Computed values

When a neutral vacant Sn site (Va_Sn) in cubic YAl4Sn [F-43m] (48 atoms per supercell) is calculated with DFT (PBEsol), the electronic DOS in a window of about ±0.4 eV centered on the Fermi energy is 0.618 states/eV per atom.